Mo in #229, substitutional-interstitial Ta-C pair (Ta on the Mo site), 108-site supercell, 2.22 Å apart, sharing 4 host neighbours, C beside 5 Mo by RPBE on rescaled r2SCAN geometries (remark: not checked against measurements) => E<sub>b</sub> (positive if bound) 0.145 eV
MoSi<sub>2</sub> in #139, Ga interstitial migration by PBEsol on r2SCAN geometries (remark: not checked against measurements; may not be converged with the cell's size) => transition-state solution energy of Ga, highest saddle, vs. elemental bulk Ga 5.89 eV
interstitial H in amorphous Al-Sn-Zn oxide (Al:Sn:Zn = 1:2:4), charge -1, with H bonded to Sn at 1.71 Å, and 2.28 Å from the nearest O by r2SCAN meta-GGA (remark: a learned potential made the glass; this method's wavenumbers just missed their lab check) => maximum harmonic vibrational wavenumber of H 1954 1/cm, Bader charge of H -0.34 e
free-standing wz-ZnO(0001) (bulk space group P6_3mc, thickness of 7 cation layers), 2×2 cell, with 2 × (OH⁻ added on the positive face and H⁺ added on the negative face), doped with 1 In for Zn and 1 N for O per 36 Å² cell, dopants in the outermost cation layer at the polarization's negative face by LDA on r2SCAN+rVV10 geometries (remark: the same calculation in r2SCAN+rVV10 missed its lab check) => In segregation energy relative to the film center, negative when favorable -1.103 eV per In
MoP in #187, vacancy-assisted Mg migration, on Mo's site, paired with a vacancy of Mo by PBEsol on r2SCAN geometries (remark: the same calculation in r2SCAN missed its lab check; a structure wasn't relaxed in its final electronic state; a saddle isn't fully relaxed) => activation energy of diffusion at a fixed vacancy concentration 3.90 eV
non-crystalline Al<sub>2</sub>SiO<sub>5</sub>, reaction Al-O + NH3 → Al-NH2 + H-O of one molecule with one Al-O bond, at one 1.8 Å bond picked as typical, with the attacked Al bonded to 4 O, and the leaving O to 1 Si and 2 Al at angles of 92° and 138° to the bond by r2SCAN on r2SCAN+rVV10 geometries (remark: the same calculation in r2SCAN+rVV10 missed its lab check on reaction energies; a learned potential made the glass; other bonds change too; the search is unsure in glasses with a metal) => net reaction energy E<sub>rxn</sub> (reference: molecule in vacuum and empty glass matrix, negative values favorable) 1.80 eV
a Ga dangling bond (backed by three N) with added SH near the interface of SiO2 on the polar faces of Al0.25Ga0.75N, 0.6 Å into the Al0.25Ga0.75N from interface 1, the metal face, (0001), of Al0.25Ga0.75N against SiO2 by TASK (remark: one site in one model; a lower structure may be missing; the passivant also bonds to other atoms; the passivant doesn't stay bonded at the defect; the defect moves or rebonds away from this site; a nearby site is lower; a lower state of another sort isn't counted; its depth differs with its charge; the same calculation in HSE06 missed its lab check) => +1/0 CTL relative to the Al<sub>0.25</sub>Ga<sub>0.75</sub>N VBM 1.03 eV
three-reactant thermal ALD of ruthenium on the Ru(0001) facet, with a RuF5 dose, then a NH3 dose, then a H2 dose, doses: 10 Pa for 2 s then 100 Pa for 10 s then 100 Pa for 10 s, with 5 s purges by a mean-field microkinetic model on r2SCAN+rVV10//rev-vdW-DF2 (worse than guessing on published processes) (remark: this model missed its lab check; no growth of Ru; that may be false, as this functional puts deposition too far uphill; a gap in growth may be false, as a full layer can jam in the model) => net Ru atom uptake per ALD cycle at 300 °C 0.039 atoms/nm²